LiH2F3 (Pnma); r2SCAN+rVV10; exfoliation energy without layer relaxation 109.3 meV/Å^2; bulk interlayer spacing 4.49 angstrom; shortest interlayer contact 1.34 angstrom
Ba(OH)2·H2O (Pmc2_1); r2SCAN+rVV10; exfoliation energy without layer relaxation 163.1 meV/Å^2; bulk interlayer spacing 6.26 angstrom; shortest interlayer contact 1.63 angstrom
RuHg2KBr8 (P-1); r2SCAN+rVV10; exfoliation energy without layer relaxation 18.6 meV/Å^2; bulk interlayer spacing 5.93 angstrom; shortest interlayer contact 3.10 angstrom
NaI·2H2O (P-1); r2SCAN+rVV10; exfoliation energy without layer relaxation 26.7 meV/Å^2; bulk interlayer spacing 6.28 angstrom; shortest interlayer contact 2.61 angstrom
LiICl4 (lithium tetrachloroiodate) (P2_1/c); r2SCAN+rVV10; exfoliation energy without layer relaxation 13.6 meV/Å^2; bulk interlayer spacing 5.40 angstrom; shortest interlayer contact 3.55 angstrom
Hg2TeBr3 (P2_1/c); r2SCAN+rVV10; exfoliation energy without layer relaxation 27.4 meV/Å^2; bulk interlayer spacing 5.57 angstrom; shortest interlayer contact 3.07 angstrom
C10H6N4O5Zn (P-1); r2SCAN+rVV10; exfoliation energy without layer relaxation 37.9 meV/Å^2; bulk interlayer spacing 3.20 angstrom; shortest interlayer contact 1.57 angstrom
C10H9CdNO8 (P-1); r2SCAN+rVV10; exfoliation energy without layer relaxation 25.6 meV/Å^2; bulk interlayer spacing 10.79 angstrom; shortest interlayer contact 1.79 angstrom